DFT results

When TlGeI2Cl (space group Cm) is calculated with r²SCAN+rVV10, the density ρ is 5.12 g cm⁻³, the energy above the convex hull of competing phases is 57 meV atom⁻¹ and the E_coh is 2.76 eV/atom.
When Zn2BeI6 (space group C222) is calculated with r²SCAN+rVV10, the volume is 34.8 Å3/atom.
When Li2PdS2 (space group Immm) is calculated with r²SCAN+rVV10, the static ε_r is 13.6.
We ran r²SCAN, from the optical spectrum on YCuSn (space group P6_3mc) and found that its ω_p,intra is 1.93 eV.
When Nb3TeBr7 (space group P3m1) is calculated with r²SCAN+rVV10 with independent particles and G0W0's gap (remark: on G0W0's gap), the maximum theoretical power conversion efficiency (PCE) of a solar absorber layer 500 nm thick is 30.7 %.
When gallium oxyhydroxide (space group R3m) is calculated with r²SCAN, the density ρ is 4.85 g cm⁻³, the energy above the convex hull of competing phases is 24 meV atom⁻¹ and the E_coh is 4.41 eV/atom. In experiments on GaO(OH) (orthorhombic, Pnma), the density is 5.23 g/cm³ (298 K).
When KSb3O4Cl2 (space group Amm2) is calculated with r²SCAN+rVV10, the density ρ is 4.99 g cm⁻³, the energy above the convex hull of competing phases is 26 meV atom⁻¹ and the E_coh is 3.90 eV/atom.
When Sr2NiIrO6 (space group C2/m) is calculated with r²SCAN+U, the density ρ is 7.12 g cm⁻³ and the energy above the convex hull of competing phases is -39 meV atom⁻¹.
When LaOs (space group P6_3/mmc) is calculated with r²SCAN, the volume is 26.1 Å3/atom.
We ran r²SCAN+rVV10 on NaCaF3 (space group Cmcm) (without spin polarization) and found that its enthalpy of formation is -3.66 eV/atom.
When Ca2AgAl7 (space group P4mm) is calculated with r²SCAN with the coupling to phonons, the electronic specific heat coefficient γ calculated with r2SCAN is 6.18 mJ/(mol K²).
We ran r²SCAN+rVV10 on Hg3SbS4Cl (space group R3m) and found that its volume is 26.5 Å3/atom.